With SOGGA, we obtain for Pd incorporated on the Al sublattice in tetragonal Al2Ru [I4/mmm] (Pd doping level: 25%) (remark: doubtful) a net spin magnetic moment per cell of 0.127 μB and a maximum atom-resolved spin moment of 0.056 μB.